Task: estimate the transition-state theory on optB88-vdW//r²SCAN+rVV10 (no better than guessing on published processes) result for the initial uptake of bis(ethylcyclopentadienyl)ruthenium after the inhibitor benzenethiol (100 Pa; a layer with a one-molecule gap in each cell wherever it stays) on bare Cu(111) versus methylated amorphous SiO2 (a model of SiOCH), with 2.8 Si-CH3 and 1.4 OH per nm² (precursor at 10 Pa) (remark: r2SCAN+rVV10 missed its lab check on sticking probabilities; first steps on ideal surfaces, not a film's selectivity; one patch of a glass that a learned potential made; the slab may have a lower form; this approach missed its lab check on selectivity; uptake on Cu(111) may be too high; uptake on SiOCH may be too high).
Answer: orders of magnitude by which uptake on Cu(111) is faster than on SiOCH at 250 °C -9.7